Simulation summary

r²SCANh run on Mg₃₂Si₁₅Bi (space group Im3̄m) finished: volume per atom = 21.5 A^3/atom
HSE06 run on Y4TiSi2O9F6 (space group Cmcm) finished: calculated bandgap energy = 4.60 eV
r2SCAN run on MnFeSi2 (space group P21), (101) surface finished: workfunction = 4.99 eV
r²SCANh run on Zn₈SbO₅(BO₃)₂(OH)₃ (space group C2) finished: total magnetic moment per atom = 0.00 μB per atom
r2SCAN run on Ca-Hf-Ir compound CaHf₂Ir₃ (space group P4/mmm) finished: formation energy per atom = -0.87 eV atom⁻¹
r2SCAN run on Pd-Cd-Tl compound Pd₅Cd₂Tl (space group I4/mmm), O interstitial defect finished: E_b of one added O atom = -0.41 eV, excess volume of the cell with one added O atom over the pristine cell = 12.9 Å3, difference in total cell magnetic moment (with minus without one interstitial O atom) = 0.00 Bohr magnetons
r2SCAN run on Hg₄TeSe₃ (space group Pmn2₁) finished: formation energy per atom = -0.23 eV atom⁻¹
r2SCAN run on Zr₄GaC₂ (zirconium gallium carbide) (space group Cmcm), dilute solid solution of nitrogen finished: solution energy of N on the C site = -3.84 eV, solution energy of N on the C site at saturation = 0.02 eV, misfit volume of substitutional nitrogen on the carbon sublattice = -2.6 Å3
HSEsol run on La-Au-Ga-Bi compound La₁₁Au₁₂GaBi₁₆ (space group P2) finished: calculated bandgap energy = 0.00 eV
r2SCAN run on La-Ir-Ga compound La₂Ir₂Ga (space group Cmce), (021) face finished: workfunction = 2.41 eV
the study of a defect (r²SCAN, against HSE06's band edges, with one trapped carrier's self-interaction removed) run on Ba₅Ge₂N₆ (space group C2/c), Mo substituting for Ge finished: defect formation energy for a midgap Fermi level, minimized over the allowed atomic chemical potentials = 0.33 eV, defect formation energy at mid-gap on the lowest-energy site under the most favorable growth conditions = 0.33 eV
r2SCAN run on PtBiSb (space group P213), (100) surface (remark: on (100), O next to Bi, H to Pt) finished: r2SCAN H₂O* dissociation barrier = 1.20 eV, ΔE‡_diss from H₂O(g) (r²SCAN) = 0.98 eV, final-state energy for H₂O dissociation onto adjacent sites (r2SCAN) = 0.46 eV, TS energy for H₂O bond scission calculated with the r2SCAN meta-GGA = 0.982 eV